{"formula": "BaZnSi", "sg": "No. 194", "xc": "r²SCAN", "magnetic moment per atom [Bohr magnetons per atom]": 0.00}